Calculated properties

Cu3AgGa2Al2Te8 (C2) by DFT-HSE06 → calculated Eg 1.0 eV
InB5P3As3 (Cm), shear strain of +4.5% between the [100] and [010] directions by DFT-HSE06 → calculated Eg 0.0 eV
IrCu2Te6 (P-31m) by r²SCAN-L (remark: doubtful: it includes the strain energy of another functional's geometry) → enthalpy of formation -0.1 eV/atom
Ti3IrPdIn3 intermetallic (P-6) by HSE03 → DOS within ~0.2 eV of EF 0.476 states/eV per atom